Simulation summary

Compound, Space group, System, Theory, Remark, Result
AgYCaSrSe4, "P2/m, #10", -, r2SCAN, -, directionally averaged hole effective mass (harmonic mean) 0.590 m₀; VRH shear modulus G 27.28 GPa; VRH-averaged elastic modulus E 70.38 GPa; mixing enthalpy with respect to P2/m Ca2YAgSe4 and P2/m Sr2YAgSe4 -11.48 meV/atom; VRH Poisson's ratio 0.290; polycrystalline longitudinal sound velocity 4.277 km/s
cadmium tin tungsten oxide CdSnWO6, "P42nm, #102", -, r2SCAN+rVV10, -, directionally averaged hole effective mass (harmonic mean) 2.004 m₀
Ga2TeSe, "C2/m, #12", "2D sheet, 2-layer-thick film", r2SCAN+rVV10, -, directionally averaged hole effective mass (harmonic mean) 2.038 m₀
GaAlTe3, Cc, -, PBEsol, -, directionally averaged hole effective mass (harmonic mean) 0.256 m₀
TlGeSbBr6, P312, -, N12, -, directionally averaged hole effective mass (harmonic mean) 0.667 m₀
Al2GaInScN5, "C2221, #20", -, MS0, doubtful, directionally averaged hole effective mass (harmonic mean) 2.171 m₀
GaInSSe, "P2/m, #10", -, r2SCAN, doubtful: it relaxed to a cell whose proportions differ from the given one's by over 8%, directionally averaged hole effective mass (harmonic mean) 0.483 m₀; VRH shear modulus G 17.00 GPa; VRH-averaged elastic modulus E 41.86 GPa; VRH Poisson's ratio 0.231; polycrystalline longitudinal sound velocity 3.180 km/s
bismuth telluride Bi2Te3, "R3m, #160", "2D sheet, 3-layer-thick film", r2SCAN+D3(BJ), -, directionally averaged hole effective mass (harmonic mean) 2.217 m₀